AuZn2Bi (Cm), no spin / r2SCAN+rVV10 / V/N 20.1 Å3/atom
ordered Mg0.75Zn0.25O (Pm-3m, cubic), (310)-oriented surface / r²SCAN / surface formation energy 1.48 J/m2
BaSr3Ag4Bi4 (P-3m1), (10-14) surface / r2SCAN+rVV10 / surface formation energy 0.70 J/m2
SrNb2O5 (Cmmm, orthorhombic) / r²SCAN / heat of formation -3.00 eV atom⁻¹
SrSnO (P2_1/m, monoclinic) / r²SCAN / calculated bandgap energy 0.00 eV
MgNi2O4 (Imma, orthorhombic) / r2SCAN+U / maximum altermagnetic splitting ΔE_max 0.53 eV / mean altermagnetic band splitting 0.066 eV / E(lowest non-altermagnetic order) − E(lowest altermagnetic order) 27.3 meV per magnetic atom
Ti3N4 (C2/m, monoclinic) / r²SCAN / V/N 10.6 Å3/atom
Mg3TiO5 (C2/m, monoclinic) / r²SCAN / V/N 10.3 Å3/atom